Calculated properties

| Formula | Symmetry | Case | Method | Mean density of states in a window of roughly ±0.2 eV centred on EF [states/eV per atom] | avg. Fermi velocity vF [10⁵ m/s] |
|---|---|---|---|---|---|
| NbWPtCu | No. 25 | pressure: 8 GPa | DFT (PBEsol) | 0.677 | 3.937 |